Calculated properties

formula	space group	case	theory	remark	surface energy per unit area [J m-2]
Au4Cu4Ge	I4/mmm, tetragonal	(001) surface, 7.5 Å slab	r2SCAN+SOC	doubtful: it includes the strain energy of another functional's geometry	1.15
Sn2SiGe2	C2/m	(100) surface, 9.4 Å film	DFT (r2SCAN)	-	0.53
CaTlSbCl6	P312, trigonal	(11-20) surface, 3.5 Å slab	DFT (r2SCAN)	-	0.24
CuIn2Se3Cl	Cm, monoclinic	(010) surface, 8.2 Å slab	SevenNet-l3i5 (machine-learned potential)	-	0.34
strontium selenite	Pnma, orthorhombic	(100) surface, 6.2 Å slab	DFT (r2SCAN)	-	0.31
PtCu4	I4/mmm, tetragonal	(110) surface, 7.7 Å slab	r2SCAN+SOC	doubtful: it includes the strain energy of another functional's geometry	1.82
UOs2	P63/mmc	(10-10) surface, 4.7 Å film	hybrid DFT (HSE06)	doubtful: it includes the strain energy of another functional's geometry	2.56
CdSn4Se5	I4/m, tetragonal	(110) surface, 13.2 Å slab	DFT (LDA)	doubtful: it includes the strain energy of another functional's geometry	0.36
ScHfTaO6	P42nm, tetragonal	(100) surface, 9.6 Å slab	MACE-MPA-0 (machine-learned potential)	-	1.06
YCu2Zn	Pnma, orthorhombic	(100) surface, 10.2 Å slab	r2SCAN+SOC	-	1.47
Ag2Cu7	R-3, rhombohedral	(11-20) surface, 6.8 Å slab	EAM (force field)	-	1.21
Ba5Mg4Ga	P4/mmm	(110) surface, 8.8 Å film	DFT (r2SCAN)	-	0.45
LaCu2	I41/amd, tetragonal	(110) surface, 12.7 Å slab	hybrid DFT (HSE06)	doubtful: it includes the strain energy of another functional's geometry	0.94
B2 LuCd	-	(110) surface, 15.3 Å slab	WC	doubtful: it includes the strain energy of another functional's geometry	1.18
Ga3N2P	P3m1, trigonal	(11-20) surface, 6.8 Å slab	DFT (r2SCAN)	-	0.76
CoNi	P-3m1, trigonal	(10-11) surface, 6.2 Å slab	DFT-PBEsol	-	3.08
U2Co2Sn	P4/mbm, tetragonal	(100) surface, 3.6 Å slab	DFT (r2SCAN)	doubtful: it includes the strain energy of another functional's geometry	1.53
BaTeS3	Pnma, orthorhombic	(001) surface, 5.5 Å slab	hybrid DFT (HSE06)	-	0.24
ZnSiO3	Pnc2	(010) surface, 3.6 Å film	DFT (r2SCAN)	-	1.18
Co4Pt5Cu	P4/mmm, tetragonal	(110) surface, 7.6 Å slab	DFT (r2SCAN)	-	2.13
HfZrCTe	P-3m1, trigonal	(11-20) surface, 3.5 Å slab	rev-vdW-DF2	doubtful: it includes the strain energy of another functional's geometry	1.44
Ag2Cu3	R-3m	(10-11) surface, 9.4 Å film	EAM (force field)	-	1.24
Au2Cu	P-62m, hexagonal	(10-10) surface, 19.5 Å slab	EAM (force field)	-	1.33
Ni2TlSe2	I4/mmm, tetragonal	(101) surface, 3.7 Å slab	rVV10	doubtful: it includes the strain energy of another functional's geometry	0.53
NbCu2	P63/mmc	(10-10) surface, 4.2 Å film	DFT (r2SCAN)	-	1.94
VNi	P4/nmm	(101) surface, 10.3 Å film	hybrid DFT (HSE06)	doubtful: it includes the strain energy of another functional's geometry	3.15
Ti2BN	Cmcm	(001) surface, 6.0 Å film	DFT-PBEsol	-	3.16
TiRhPtZn	I-4m2	(100) surface, 4.0 Å film	HISS	doubtful: it includes the strain energy of another functional's geometry	2.27
InBP2	P3m1, trigonal	(11-20) surface, 7.2 Å slab	DFT-PBEsol	-	0.04
cesium dibromoiodide	R-3m, rhombohedral	(11-20) surface, 16.1 Å slab	DFT (r2SCAN)	-	0.09
Pb3S2Se	P21/m	(010) surface, 8.4 Å film	MS2	doubtful: it includes the strain energy of another functional's geometry	0.32
Ti4NiGaN2	P-6m2	(11-20) surface, 7.4 Å film	DFT (r2SCAN)	-	2.12